Calculated properties

At the r²SCAN+rVV10 level, LuMoN₃ (R3c) shows an atomic volume of 12.1 A^3/atom.
According to r²SCAN, Na₃Pt₂AuPb₃ (P6̄2m) (NSP calculation) has a K_0 of 51 GPa.